Simulation summary

transition-state theory on ωB97M-V//r2SCAN+rVV10 with a CCSD(T) cluster correction run on silanol-terminated SiO₂(101) in the α-cristobalite structure, αOH = 4.9 OH/nm² (single silanols only), reaction O-AlMe(OiPr)* + H2O + H2O → O-Al(OH)(OiPr)* + CH4 + H2O (co-reactant's ligand exchange; following O-H* + AlMe2(OiPr) → O-AlMe(OiPr)* + CH4; the grafted Al is bonded to one O and one OH of the surface), surface cell area 1.63 nm² (remark: r2SCAN+rVV10 missed its lab check on barriers) finished: log10 k_ads→TS (k in s⁻¹) at 100 °C = -4.7, log10 k_ads→TS (k in s⁻¹) at 200 °C = -1.1, log10 k_ads→TS (k in s⁻¹) at 300 °C = 1.2, log10 k_ads→TS (k in s⁻¹) at 400 °C = 2.8
transition-state theory on rev-vdW-DF2//r2SCAN+rVV10 run on otherwise adsorbate-free Si(111)-2×2 with adatoms, reaction H* + H* → H2(g) (recombinative desorption) at an adatom and the nearest rest atom (Si-H and Si-H), surface cell area 1.54 nm² (remark: r2SCAN+rVV10 missed its lab check on barriers) finished: decadic logarithm of the kinetic constant for passing over the barrier, k in s⁻¹, at 400 °C = -1.6, decadic logarithm of the kinetic constant for passing over the barrier, k in s⁻¹, at 600 °C = 1.9, decadic logarithm of the kinetic constant for passing over the barrier, k in s⁻¹, at 800 °C = 4.1, decadic logarithm of the kinetic constant for passing over the barrier, k in s⁻¹, at 1000 °C = 5.6
transition-state theory on rev-vdW-DF2//r2SCAN+rVV10 run on Mo(110) with 0.9 I per nm² on its terrace, etch step *Mo + *I → MoI(g) (the Mo is an adatom, and takes I from the terrace), 1.12 nm² cell (remark: not checked against measurements; the products lie above the transition state) finished: decimal logarithm of the rate constant for surmounting the barrier (s⁻¹) at T = 25 °C = 7.8, decimal logarithm of the rate constant for surmounting the barrier (s⁻¹) at T = 250 °C = 9.8, decimal logarithm of the rate constant for surmounting the barrier (s⁻¹) at T = 600 °C = 10.9
transition-state theory on r2SCAN+rVV10 run on amorphous InGaZnO₄ with 6.9×10¹⁴ OH/cm², reaction O-AlMeCl* + H2O → O-AlCl(OH)* + CH4 (co-reactant's ligand exchange; following O-H* + AlMe2Cl → O-AlMeCl* + CH4; the grafted Al is bonded to one O and one OH of the surface), surface cell area 1.16 nm² (remark: this method missed its lab check on barriers; a higher saddle may lie on the way; one patch of a glass that a learned potential made; other bonds change too; the barrier may be largely the molecule's release from another site) finished: log10 k_ads→TS (k in s⁻¹) at 400 °C = 3.6
transition-state theory on HSE06-D3(BJ)//r2SCAN+rVV10 run on otherwise adsorbate-free Si₀.₂₅Ge₀.₇₅(001) 2×1 surface, epitaxially strained to Si (−3.0%), reaction Cl* + H* → HCl(g) (recombinative desorption) at neighbouring atoms of two dimers in one row (Si-Cl and Si-H), surface cell area 2.36 nm² (remark: r2SCAN+rVV10 missed its lab check on barriers; a state with two lone dangling bonds may have a lower, spin-polarized form; one random arrangement of the alloy; the products lie above the transition state; the saddle may be that of another motion) finished: decadic logarithm of the kinetic constant for passing over the barrier, k in s⁻¹, at 300 °C = -4.9, decadic logarithm of the kinetic constant for passing over the barrier, k in s⁻¹, at 400 °C = -2.0, decadic logarithm of the kinetic constant for passing over the barrier, k in s⁻¹, at 500 °C = 0.1
transition-state theory on r2SCAN+rVV10 run on hydrogen-terminated Ge(001)-2×1 surface, reaction H* + H* → H2(g) (recombinative desorption; both atoms leave one Ge atom) with both atoms from the first of two neighbouring top atoms that aren't dimerised (GeH-H and GeH-H), surface cell area 2.56 nm² (remark: this method missed its lab check on barriers) finished: decadic logarithm of the kinetic constant for passing over the barrier, k in s⁻¹, at 300 °C = -0.3, decadic logarithm of the kinetic constant for passing over the barrier, k in s⁻¹, at 400 °C = 1.7, decadic logarithm of the kinetic constant for passing over the barrier, k in s⁻¹, at 500 °C = 3.3
transition-state theory on HSE06-D3(BJ)//r2SCAN+rVV10 run on otherwise adsorbate-free Si(111)-2×2 with adatoms, reaction Br* + H* → HBr(g) (recombinative desorption) at an adatom and the nearest rest atom (Si-Br and Ge-H), surface cell area 1.54 nm² (remark: r2SCAN+rVV10 missed its lab check on barriers; the products lie above the transition state; the saddle may be that of another motion) finished: decadic logarithm of the kinetic constant for passing over the barrier, k in s⁻¹, at 400 °C = -0.9, decadic logarithm of the kinetic constant for passing over the barrier, k in s⁻¹, at 600 °C = 2.4, decadic logarithm of the kinetic constant for passing over the barrier, k in s⁻¹, at 800 °C = 4.4, decadic logarithm of the kinetic constant for passing over the barrier, k in s⁻¹, at 1000 °C = 5.8
transition-state theory on rev-vdW-DF2//r2SCAN+rVV10 run on chlorine-terminated Si(001)-2×1 surface, reaction C (second layer) + Si (top layer) → C (top layer) + Si (second layer) (direct exchange between the top two layers; the two bonded atoms swap places directly, with no adatom or vacancy to help), surface cell area 2.36 nm² (remark: not checked against measurements) finished: decadic logarithm of the kinetic constant for passing over the barrier, k in s⁻¹, at 400 °C = -8.8, decadic logarithm of the kinetic constant for passing over the barrier, k in s⁻¹, at 600 °C = -3.7, decadic logarithm of the kinetic constant for passing over the barrier, k in s⁻¹, at 800 °C = -0.5, decadic logarithm of the kinetic constant for passing over the barrier, k in s⁻¹, at 1000 °C = 1.7
transition-state theory on HSE06-D3(BJ)//r2SCAN+rVV10 with a CCSD(T) cluster correction run on NH₂/NH-terminated a-Si₃N₄ (4.3 NH₂ nm⁻², 4.3 NH nm⁻²), etch step (*N)2SiF2 + HF(g) + H2O(g) → (*N)SiF3 + *NH + H2O(g) (HF breaking the Si-N back bond, with H2O as the proton's relay; once the site has reacted with 1 HF), site: Si, initial bonds: F 1.59 Å, F 1.61 Å, N 1.73 Å, N 1.75 Å, bond broken: 1.73 Å, cell area: 1.16 nm² (remark: r2SCAN+rVV10 missed its lab check on barriers; its edge-sharing tetrahedra may be unusually reactive; one patch of a glass that a learned potential made; one site of one small amorphous model; the surface is metastable, as it has a lower form) finished: log10 of the elementary-step rate constant in s⁻¹ from the adsorbed state at T = 25 °C = -13.2, log10 of the elementary-step rate constant in s⁻¹ from the adsorbed state at T = 250 °C = -2.7, log10 of the elementary-step rate constant in s⁻¹ from the adsorbed state at T = 600 °C = 2.9
transition-state theory on RPBE//r2SCAN+rVV10 run on Ir(111) clean surface, reaction Et* + H* → C2H6 (ligand's removal by adsorbed hydrogen; following C2H6 → Et* + H*), surface cell area 1.02 nm² (remark: not checked against measurements) finished: decadic logarithm of the kinetic constant for passing over the barrier, k in s⁻¹, at 100 °C = 5.6, decadic logarithm of the kinetic constant for passing over the barrier, k in s⁻¹, at 200 °C = 7.2, decadic logarithm of the kinetic constant for passing over the barrier, k in s⁻¹, at 300 °C = 8.3, decadic logarithm of the kinetic constant for passing over the barrier, k in s⁻¹, at 400 °C = 9.0
transition-state theory on rev-vdW-DF2//r2SCAN+rVV10 run on clean wurtzite ZnO(10-10) surface, ligand transfer O* + SF4 → O-SF3* + F*, which hands F to a top Zn atom (originally bonded to 3 O), surface unit cell of 1.34 nm² (remark: not checked against measurements) finished: log10 k_ads→TS (s⁻¹) at 150 °C, adsorbed state as reactant = 11.6, log10 k_ads→TS (s⁻¹) at 250 °C, adsorbed state as reactant = 11.8, log10 k_ads→TS (s⁻¹) at 350 °C, adsorbed state as reactant = 11.9
transition-state theory on rev-vdW-DF2//r2SCAN+rVV10 run on clean strained-Si (001) surface (2×1, −3.0% in-plane strain), reaction Al (second layer) + Si (top layer) → Al (top layer) + Si (second layer) (direct exchange between the top two layers; the two bonded atoms swap places directly, with no adatom or vacancy to help), surface cell area 2.22 nm² (remark: not checked against measurements; its electronic state is in doubt; the reference surface relaxed to a lower form) finished: decadic logarithm of the kinetic constant for passing over the barrier, k in s⁻¹, at 400 °C = 7.0, decadic logarithm of the kinetic constant for passing over the barrier, k in s⁻¹, at 600 °C = 8.5, decadic logarithm of the kinetic constant for passing over the barrier, k in s⁻¹, at 800 °C = 9.5, decadic logarithm of the kinetic constant for passing over the barrier, k in s⁻¹, at 1000 °C = 10.1